{"compound": "Mg3S2Se", "space_group": "P3m1", "system": "at 3 GPa", "method": "DFT-PBEsol", "elastic constant C33 [GPa]": 99.65, "elastic constant C44 [GPa]": 12.43, "Poisson's ratio (Hill average)": 0.395, "longitudinal speed of sound in a polycrystal [km/s]": 5.707, "transverse speed of sound in a polycrystal [km/s]": 2.374, "elastic Debye temperature [K]": 283.0}
{"compound": "2H-copper scandium oxide", "space_group": "P6_3/mmc, #194", "method": "DFT (LDA)", "elastic constant C33 [GPa]": 425.6, "elastic constant C44 [GPa]": 18.47, "Poisson's ratio (Hill average)": 0.366}
{"compound": "tetragonal Al3NAs2", "space_group": "I-4m2, #119", "method": "DFT (r2SCAN)", "elastic constant C33 [GPa]": 127.3, "elastic constant C44 [GPa]": 65.54, "Poisson's ratio (Hill average)": 0.266, "Vickers hardness (empirical estimate) [GPa]": 8.433, "longitudinal speed of sound in a polycrystal [km/s]": 6.767, "transverse speed of sound in a polycrystal [km/s]": 3.821}
{"compound": "trigonal Zn4S3Se", "space_group": "P3m1, #156", "method": "DFT-PBEsol", "elastic constant C33 [GPa]": 140.2, "elastic constant C44 [GPa]": 27.79, "Poisson's ratio (Hill average)": 0.309, "longitudinal speed of sound in a polycrystal [km/s]": 5.108, "transverse speed of sound in a polycrystal [km/s]": 2.687, "elastic Debye temperature [K]": 329.7}